DFT results

At the DFT-HSE06 level, an O vacancy near the interface of SiO2 on the polar faces of 4H-SiC (3.5 Å into the amorphous SiO2 from interface 1, the Si face, (0001), of 4H-SiC against SiO2, total charge 0, reaction: Si-Si + a free H atom → Si• + H-Si, or a bridge of H) (remark: one path at one site in one model; not checked against measurements) shows a TS energy vs. the neutral site alone plus a free H atom of 0.44 eV.